Simulation summary

optB86b-vdW run on monoclinic As1 P1 Rh1 (P2_1/c, No. 14) finished: theoretical E_gap = 0.5 eV
HSE06 run on rhombohedral As1 Bi2 S1 (R-3m, No. 166) (remark: doubtful: it includes the strain energy of another functional's geometry) finished: ΔH_f = 0.0 eV atom⁻¹